{"compound": "BiSeI", "space_group": "P63mc", "method": "r2SCAN+D3(BJ)", "orientationally averaged effective hole mass (harmonic average) [mₑ]": 1.134, "Hill shear modulus [GPa]": 11.47, "polycrystalline Young's modulus (Hill) [GPa]": 29.20, "single-crystal elastic constant C11 [GPa]": 53.23, "single-crystal elastic constant C12 [GPa]": 19.86, "single-crystal elastic constant C13 [GPa]": 10.07}
{"compound": "InCdNaS3", "space_group": "Cm, No. 8", "method": "r2SCAN meta-GGA", "remark": "doubtful", "orientationally averaged effective hole mass (harmonic average) [mₑ]": 1.489}
{"compound": "GaAlMgSe4", "space_group": "P222, No. 16", "system": "3/3 superlattice", "method": "DFT (PBEsol)", "remark": "doubtful", "orientationally averaged effective hole mass (harmonic average) [mₑ]": 1.224}
{"compound": "Cd2Ag2RbCsSe4", "space_group": "P-4m2, No. 115", "system": "2/2 superlattice", "method": "HSE06 hybrid DFT", "orientationally averaged effective hole mass (harmonic average) [mₑ]": 0.877}
{"compound": "Ge4N4SO", "space_group": "Cm, No. 8", "method": "DFT (PBEsol)", "orientationally averaged effective hole mass (harmonic average) [mₑ]": 2.126}
{"compound": "RbCsH2Te2", "space_group": "Pm, No. 6", "system": "1/1 superlattice", "method": "DFT (PBEsol)", "orientationally averaged effective hole mass (harmonic average) [mₑ]": 0.661}
{"compound": "Ca2GeSiN4", "space_group": "I-4, No. 82", "method": "optPBE-vdW", "remark": "doubtful", "orientationally averaged effective hole mass (harmonic average) [mₑ]": 1.079}
{"compound": "Ca4SrBaSeTe5", "space_group": "Cm, No. 8", "system": "1/1 superlattice", "method": "r2SCAN meta-GGA", "orientationally averaged effective hole mass (harmonic average) [mₑ]": 0.390}
{"compound": "VTaBi2O8", "space_group": "I-4m2, No. 119", "system": "1/1 superlattice", "method": "DFT (PBEsol)", "orientationally averaged effective hole mass (harmonic average) [mₑ]": 0.768}
{"compound": "CaLaCuSe3", "space_group": "P21/m", "method": "r2SCAN meta-GGA", "remark": "doubtful", "orientationally averaged effective hole mass (harmonic average) [mₑ]": 1.043}
{"compound": "Cd3Mg3Se2Te4", "space_group": "Cm, No. 8", "method": "DFT (PBEsol)", "orientationally averaged effective hole mass (harmonic average) [mₑ]": 0.277}
{"compound": "Pt2Ge2TeSe", "space_group": "P21", "system": "4 + 4 superlattice", "method": "DFT (PBEsol)", "remark": "doubtful", "orientationally averaged effective hole mass (harmonic average) [mₑ]": 0.239}
{"compound": "Mg4Ca2Se3S3", "space_group": "P2/m, No. 10", "system": "1/1 superlattice", "method": "TASK", "orientationally averaged effective hole mass (harmonic average) [mₑ]": 0.545}
{"compound": "SnPb3Te4", "space_group": "C2/m, No. 12", "method": "DFT (PBEsol)", "remark": "doubtful", "orientationally averaged effective hole mass (harmonic average) [mₑ]": 0.083}
{"compound": "Mg2Zn2SSe3", "space_group": "Cm", "method": "r2SCAN meta-GGA", "orientationally averaged effective hole mass (harmonic average) [mₑ]": 0.415}
{"compound": "wurtzite-derived Mg2SbN3", "space_group": "Cmc21, No. 36", "method": "revTPSS", "orientationally averaged effective hole mass (harmonic average) [mₑ]": 0.464}
{"compound": "GaAlCu2O4", "space_group": "P2/m, No. 10", "system": "1/1 superlattice", "method": "DFT (PBEsol)", "remark": "doubtful", "orientationally averaged effective hole mass (harmonic average) [mₑ]": 1.099}
{"compound": "Mg2PbSnSe2Te2", "space_group": "P3m1, No. 156", "system": "2/2 superlattice", "method": "GLLB-SC", "orientationally averaged effective hole mass (harmonic average) [mₑ]": 0.816}
{"compound": "BaCsSb", "space_group": "P4/nmm, No. 129", "method": "DFT-LDA", "remark": "doubtful", "orientationally averaged effective hole mass (harmonic average) [mₑ]": 0.975}